Q: What does optB88-vdW give for TiSe2 in P-3m1 (on the lattice of HfSe2)?
A: The K_0 is 15 GPa.